| crystal | space group | case | observed | method | result |
|---|---|---|---|---|---|
| K2NiO3 | Cmcm | - | - | DFT-r2SCAN | magnetization M 0.00 μB per atom |
| Ni$_2$La$_9$Sb$_8$ | P31m | - | - | DFT-r2SCAN | atomic volume 32.9 Å3/atom |
| TlFr$_4$IBr$_4$ | R3m | - | - | r2SCAN+rVV10 | magnetization M 0.00 μB per atom |
| NiMo2O7 | C2/c | - | - | DFT-r2SCAN | atomic volume 11.3 Å3/atom |
| Fe$_2$CsP$_2$ | I4/mmm | - | - | DFT-PBE | atomic volume 20.8 Å3/atom |
| Rb$_7$Br$_9$ | P2/m | start: HSE06 | - | G0W0 from HSE06 | lowest direct QP gap from one-shot GW starting from HSE06 5.33 eV; smallest vertical gap relative to the band gap E$_g$, both from HSE06-based G₀W₀ 0.02 eV |
| Li2Mn3F12 | R-3 | - | - | r2SCAN+U | formation energy -2.81 eV atom⁻¹ |
| ScMnBe | P4122 | - | - | DFT-r2SCAN | atomic volume 15.0 Å3/atom |
| Na4Ni3Ir5B8 | P2 | - | - | DFT-r2SCAN | mass density 8.17 g cm⁻³; energy relative to the most stable decomposition products 38 meV atom⁻¹; E$_{coh}$ 5.46 eV atom⁻¹; density of states at the Fermi level 0.20 per eV per atom |
| Mg$_2$P | P-3m1 | - | - | DFT-r2SCAN | calculated energy gap 0.25 eV |
| LiSrScAs2 | I-4m2 | - | - | DFT-r2SCAN | mass density 4.05 g cm⁻³; energy relative to the most stable decomposition products 123 meV atom⁻¹; E$_{coh}$ 3.87 eV atom⁻¹ |
| Pd$_2$CsAs$_2$ | P4/mmm | nonmagnetic calculation | - | DFT-r2SCAN | mass density 6.35 g cm⁻³; E$_{coh}$ 3.37 eV atom⁻¹; density of states at the Fermi level 0.987 per eV per atom |
| In$_8$Ag$_{33}$Sm$_7$ | R3m | - | - | DFT-r2SCAN | mass density 9.43 g cm⁻³; energy relative to the most stable decomposition products 34 meV atom⁻¹; density of states at the Fermi level 0.36 per eV per atom |
| Pb$_2$O$_4$Te | C2/m | - | - | DFT-r2SCAN | magnetization M 0.00 μB per atom |
| NbSeBr$_2$ | C2/m | - | - | r2SCAN+rVV10 | mass density 4.95 g cm⁻³; energy relative to the most stable decomposition products 36 meV atom⁻¹; E$_{coh}$ 4.12 eV atom⁻¹ |
| hexagonal pentavanadium trisilicide | - | - | V5Si3 (I4/mcm): formation enthalpy -0.51 eV/atom (298 K) | DFT-r2SCAN | formation energy -0.58 eV atom⁻¹ |